Computed values

| Compound | Space group | Functional | Theoretical DD-RSH-CAM minimum direct gap minus fundamental gap [eV] |
|---|---|---|---|
| Cd3Br2 | P-3m1 | DD-RSH-CAM with spin-orbit coupling | 0.52 |
| orthorhombic Li2MgCl4 | Cmmm | DD-RSH-CAM | 0.00 |
| trigonal CdIBr | P-3m1 | DD-RSH-CAM with spin-orbit coupling | 0.00 |
| MgCdSiSe4 | I-4 | DD-RSH-CAM with spin-orbit coupling | 0.02 |
| tetragonal ZnBeS2 | I-42d | DD-RSH-CAM with spin-orbit coupling | 0.00 |
| SrCu2SiSe4 | Ama2 | DD-RSH-CAM with spin-orbit coupling | 0.13 |
| tetragonal LaTaO2F4 | I4/m | DD-RSH-CAM with spin-orbit coupling | 0.32 |
| cubic Cs3TlCl4 | Im-3m | DD-RSH-CAM with spin-orbit coupling | 0.00 |
| monoclinic Cs2KBiCl6 | P21/c | DD-RSH-CAM with spin-orbit coupling | 0.02 |
| CsAs4O6I | P6/mmm | DD-RSH-CAM with spin-orbit coupling | 0.64 |
| orthorhombic KI (potassium iodide) | Cmcm | DD-RSH-CAM with spin-orbit coupling | 0.00 |
| kesterite AZTS | - | DD-RSH-CAM with spin-orbit coupling | 0.00 |
| AgBiSCl2 | Cmcm | DD-RSH-CAM with spin-orbit coupling | 0.00 |
| rhombohedral Na2SnCl6 (sodium chlorostannate) | R-3 | DD-RSH-CAM with spin-orbit coupling | 0.00 |
| tetragonal Ca4CdO5 | I4/m | DD-RSH-CAM with spin-orbit coupling | 0.47 |
| triclinic BiICl2 | P-1 | DD-RSH-CAM with spin-orbit coupling | 0.08 |